{"compound": "Ag3TlGa2Se6", "space_group": "I-4", "method": "HSEsol", "calculated band gap [eV]": 0.81}